Calculated properties

CH2C(C)C(C)CH2O adsorbed on Ru(0001) precovered with 11.8 O per nm², 1.02 nm² cell by optB88-vdW//rev-vdW-DF2 (remark: the same calculation in rev-vdW-DF2 missed its lab check on clean surfaces) -> energy of formation from CH4(g), H2O(g) and H2(g) 9.28 eV, adsorption energy relative to that on the clean surface (positive = destabilized) 3.27 eV
Cl_O defect in amorphous InGaZnO4 with a low mass density of 5.24 g cm⁻³, O site originally coordinated by Ga (1.82 Å), Zn (1.90 Å) and In (2.11 Å), E_F at the CBM, referenced to ½Cl2 and ½O2 by HSE06 (relaxed in HSE06) (remark: a learned potential made the glass; not checked against measurements; one site in one model; the ion has left its site, so it's more like an interstitial near a neutral vacancy) -> E_form, charge state -1 2.05 eV
CH2CH(CH2)O adsorbed on Mo(110) by r2SCAN+rVV10//rev-vdW-DF2 (remark: the same calculation in rev-vdW-DF2 missed its lab check) -> energy of formation from CH4(g), H2O(g) and H2(g) 1.30 eV
Rh(111) with adsorbed AlH2 by optB88-vdW//rev-vdW-DF2 (remark: the same calculation in rev-vdW-DF2 missed its lab check; a bond is so stretched that an adsorbate may be little more than its pieces) -> ΔE_f vs. Al(s) and H2(g) -1.96 eV